Computed values

Crystal; Symmetry; Case; Method; Remark; Result
interstitial Zn atom in organosilicate glass (SiCOH) with CH3:Si = 1:1; -; defect charge 0, energetically preferred site of each cell, arithmetic mean over cells; r2SCAN; "not checked against measurements; the glass is a bond-switching model"; "heat of solution relative to bulk Zn 1.40 eV; E_sol vs. isolated Zn atom -0.07 eV"
hydrogenated amorphous carbon (a-C:H, 36 at.% H, C96H54 cell); -; one Ne atom, lowest-energy site in one cell, centered 2.61 Å from the nearest atom of the pristine glass, shortest contact Ne–H 2.61 Å; r2SCAN+rVV10; "not checked against measurements; the glass is a bond-switching model"; "E(host + dissolved gas) − E(host) − E(free gas) -0.16 eV; ZPE correction to E_sol 0.01 eV"
Nb2N; P-31m; Ni dopant on a Nb site (Ni_Nb), chemical potentials bounded by the elemental phases or spontaneous vacancy formation, competing compounds not considered; r2SCAN; not checked against measurements; "dissolution energy of Ni from bulk Ni (Nb-rich) 2.44 eV; dissolution energy of Ni from bulk Ni (N-rich) 0.86 eV"
an extra Sr atom in fluorosilicate glass (SiOF) with 7% F; -; charge +1, Fermi level at mid-gap, mean over cells' lowest sites; r2SCAN+rVV10 on r2SCAN geometries; "not checked against measurements; the glass is a bond-switching model"; "heat of solution relative to bulk Sr -1.33 eV; E_sol vs. isolated Sr atom -3.30 eV"
Cu_i in amorphous HfO2; -; total charge +2, E_F halfway between the band edges, sample mean over cells with the metal at each cell's lowest-energy site; r2SCAN; "not checked against measurements; a learned potential made the glass; the glass settled further in some cells"; "heat of solution relative to bulk Cu 1.64 eV; E_sol vs. isolated Cu atom -2.26 eV"
CoSi2; Fm-3m; Ge dopant on a Si site (Ge_Si); r2SCAN; not checked against measurements; solution energy of Ge relative to bulk Ge and bulk Si 0.77 eV
OSG (SiCOH) with a Si-CH2-Si to Si-O-Si ratio of 1:3 (Si32C16O48H32 cell); -; one Kr atom, lowest-energy site in one cell, centered 3.05 Å from the nearest atom of the pristine glass, shortest contact Kr–H 3.11 Å; r2SCAN+rVV10; "not checked against measurements; the glass is a bond-switching model"; "E(host + dissolved gas) − E(host) − E(free gas) -0.30 eV; ZPE correction to E_sol 0.00 eV"
TiAl3; I4/mmm; In dopant on a Ti site (In_Ti), chemical potentials bounded by the elemental phases or spontaneous vacancy formation, competing compounds not considered; optB86b-vdW on r2SCAN geometries; not checked against measurements; "dissolution energy of In from bulk In (Ti-rich) 3.00 eV; dissolution energy of In from bulk In (Al-rich) 1.39 eV"
amorphous Al3O3N network; -; one Ar atom, lowest-energy site in one cell, centered 2.08 Å from the nearest atom of the pristine glass, shortest contact Ar–Al 2.39 Å; r2SCAN+rVV10; "not checked against measurements; a learned potential made the glass"; "E(host + dissolved gas) − E(host) − E(free gas) 2.23 eV; ZPE correction to E_sol 0.04 eV"
a-SiN:H ([H] = 20 at.%, cell composition Si44N62H26); -; one CO2 molecule, lowest-energy site in one cell, centered 1.74 Å from the nearest atom of the pristine glass, shortest contact O–H 1.97 Å; r2SCAN on r2SCAN+rVV10 geometries; "not checked against measurements; the glass is a bond-switching model; for the intact gas, which may also react with the glass"; E(host + dissolved gas) − E(host) − E(free gas) 0.78 eV
interstitial Bi atom in organosilicate glass (SiCOH) with CH3:Si = 1:1; -; defect charge 0, energetically preferred site of each cell, arithmetic mean over cells; r2SCAN; "not checked against measurements; the glass is a bond-switching model"; "heat of solution relative to bulk Bi 2.33 eV; E_sol vs. isolated Bi atom 0.05 eV"
amorphous Y2O3 network; -; one H2O molecule, lowest-energy site in one cell, centered 2.21 Å from the nearest atom of the pristine glass, shortest contact H–O 1.43 Å; rev-vdW-DF2 on r2SCAN+rVV10 geometries; "not checked against measurements; a learned potential made the glass; for the intact gas, which may also react with the glass"; E(host + dissolved gas) − E(host) − E(free gas) -0.96 eV
IrSi; Pnma; interstitial H, most stable site without zero-point energy, H next to 2 Ir and 2 Si, H taken from H2 gas; r2SCAN; not checked against measurements; solution energy without ZPE correction 0.61 eV
Cu_i in amorphous MgSiO3; -; total charge +2, E_F halfway between the band edges, sample mean over cells with the metal at each cell's lowest-energy site; r2SCAN; "not checked against measurements; a learned potential made the glass; the glass settled further in some cells"; "heat of solution relative to bulk Cu 2.72 eV; E_sol vs. isolated Cu atom -1.17 eV"
Sb_i in amorphous Al2O3; -; total charge +3, E_F halfway between the band edges, sample mean over cells with the metal at each cell's lowest-energy site; HSE06 on r2SCAN geometries; "not checked against measurements; a learned potential made the glass"; E_sol vs. isolated Sb atom 0.48 eV
Cu; Fm-3m; substitutional W (W_Cu); RPBE on r2SCAN geometries; not checked against measurements; heat of solution of W from bulk tungsten 2.15 eV